DFT results

r2SCAN gives In₃Se₂S₂(401̄) surface [#12] a specific surface energy of 0.21 J m⁻².
HSE06 predicts that BaAu₂GeSe₄ [#23] has a calculated energy band gap of 1.48 eV.
r2SCAN predicts that Ba₃O [#148] has an atomic volume of 41.0 Å³ per atom.
In experiments on HfO2 (phase not stated), the electronic permittivity is 4 (refractive index squared). HSE06, on the structure from r²SCAN predicts that monoclinic hafnia has an electronic contribution to the relative permittivity at the HSE06 level of 4.27.